Simulation summary

Q: What does DFT (r2SCAN) give for NbIrSr$_{2}$O$_{6}$ (C2/m)?
A: The Nb–O nearest-neighbor distance is 1.98 Å, the Ir–O nearest-neighbor distance is 2.04 Å and the Sr–O nearest-neighbor distance is 2.55 Å.

Task: estimate the DFT (r2SCAN) result for praseodymium orthovanadate (PrVO$_{4}$) (I4$_{1}$/amd).
Answer: V–O nearest-neighbor distance 1.71 Å and Pr–O nearest-neighbor distance 2.44 Å

Q: What does r2SCAN+U give for 6H-SrMnO3 (P63/mmc)?
A: The Mn–O nearest-neighbor distance is 1.88 Å and the Sr–O nearest-neighbor distance is 2.72 Å.

Task: estimate the DFT (r2SCAN) result for Ta$_{5}$As$_{4}$ (I4/m).
Answer: Ta–As nearest-neighbor distance 2.63 Å